Be–Cu pair (neutral atoms, isolated), different orbitals for different spins, lowest state found by scalar-relativistic LDA (remark: unlike r2SCAN's) => number of excess majority-spin electrons at a distance of 0.6 Å 1
BH2OC(CF3)(CHC(CF3)(O)) adsorbed on Ir(211) by optB88-vdW//rev-vdW-DF2 (remark: the same calculation in rev-vdW-DF2 missed its lab check; a bond is so stretched that an adsorbate may be little more than its pieces; some starts fell apart, so it may be short-lived) => binding energy to the surface (negative if bound) -2.73 eV, E_form relative to BH3, H2O, CH4, HF and H2 gases 5.24 eV
Mo(110) with 3.6 F/nm² on the terrace, etch step *MoF2 + *F → MoF3(g) (the Mo is an adatom, and takes F from the terrace), periodic surface cell, 1.12 nm² in area by r2SCAN+rVV10 (remark: not checked against measurements; a structure isn't fully relaxed; the open-shell product is less sure) => product desorption energy 4.15 eV
cubic In2O3, sodium on the indium site, Wyckoff 24d, CN = 6 (O), d_avg = 2.19 Å by r2SCAN with HSE06 band edges (remark: a further charge may be stable) => upper limit of the stable charge-state range 0.00 e, lower end of the stable charge-state range -2 e
gaseous MnOF2⁻, quintet, anion of: difluorooxomanganese by ωB97X-D3(BJ) => zero-point energy 0.137 eV
YAG (Y3Al5O12) [Ia-3d], carbon on the yttrium site by r2SCAN with HSE06 band edges (remark: an unsure finite-size correction; the carriers may be the host's own; a charge may not be stable; the host's gap may be too narrow; this method missed its lab check) => charge-state transition level (3-/2-) referenced to the VBM 5.92 eV, charge-state transition level (3-/2-) under the CBM 0.33 eV
amorphous InGaZnO4 (cooled at 270 K/ps), O atom (bonded to 2 In and 2 Zn; 3.42 Å from the defect) at interstitial H (charge +1; as a hydroxyl; nearest metals Ga at 2.3 Å, Ga at 2.5 Å, In at 3.2 Å, Ga at 3.4 Å and In at 3.5 Å) by r2SCAN meta-GGA (remark: not checked against measurements; a learned potential made the glass; includes a lasting rearrangement of the glass; without the cell's charged background, about 0.2 eV higher per unit of positive charge; with the core hole its sign may differ) => O 1s binding energy shift in the initial-state approximation, relative to the O mean in the pristine film 0.38 eV, ΔE_B(O 1s, initial state) with respect to the same site in the defect-free cell 0.23 eV
wurtzite AlN with B on 16.7% of the cation sites and Lu on 16.7% of the cation sites, stress-free, one quasi-random Al32B8Lu8N48 cell by r2SCAN+rVV10 => mean Z* of Al normal to the c axis 2.62 e, average Born effective charge of Al along the c axis 2.76 e, mean Z* of B normal to the c axis 2.33 e, average Born effective charge of B along the c axis 2.46 e, mean Z* of Lu normal to the c axis 3.02 e, average Born effective charge of Lu along the c axis 3.21 e
shorted MIM capacitor with a wurtzite AlN(0001) layer and LaNiO3(001) electrodes (LaO termination), 8 cation planes thick, cubic perovskite LaNiO3 strained to fit the film, abrupt single-domain model, planes counted from the interface that the polarization points away from by r2SCAN+rVV10 (remark: not checked against measurements; an electrode reconstructed) => average Bader charge of the cations in cation plane 7 2.40 e, average Bader charge of the cations in cation plane 8 2.38 e
amorphous indium gallium zinc oxide with an atomic ratio of In:Ga:Zn = 2:1:2, O atom (neighbours Ga at 1.90 Å (which has 5 O), Ga at 1.92 Å (4 O), Zn at 2.11 Å (4 O), Zn at 2.22 Å (5 O); H at 2.15 Å; 2.15 Å from the defect) at interstitial H (charge 0; as H on metal; nearest metals Zn at 1.7 Å, Ga at 2.0 Å, In at 2.9 Å, In at 3.0 Å and Ga at 3.2 Å) by r2SCAN meta-GGA (remark: a learned potential made the glass; the structure isn't a minimum in HSE06; this form is never the stable one in HSE06) => Fermi contact coupling A_iso of ¹⁷O -33.1 MHz, ¹⁷O HFC tensor principal value of least magnitude -9.4 MHz, principal ¹⁷O HFCC (middle in magnitude) -10.0 MHz, largest-magnitude principal component of the oxygen-17 hyperfine interaction -79.8 MHz
fluorinated wurtzite ZnO(10-10) with 11.9 F/nm², ligand transfer F* + TiCl4 → Cl* + TiFCl3, which hands Cl to a top Zn atom (originally bonded to 4 F and 1 O), periodic surface cell, 1.34 nm² in area by ωB97M-V//r2SCAN+rVV10 (remark: not checked against measurements; includes a rearrangement after desorption; the surface is metastable, as it has a lower form) => product desorption energy -0.10 eV
bare (100)-oriented silicon surface with asymmetric dimers in a primitive (2×2) pattern, C atom (bonded to 3 H and Ga; one of 3 alike) of intact adsorbed GaMe3, at a coverage of 0.85/nm² by r2SCAN on r2SCAN+rVV10 geometries (remark: at best metastable, as a reacted form is lower) => C Bader charge (ground state) -0.41 e, Bader charge of C with the core hole (hole charge included) -1.21 e, Bader electrons gained by the adsorbate upon core-hole creation (overestimates the charge transfer) 0.17, initial-state ΔBE(C 1s) range across like atoms (max − min) 0.25 eV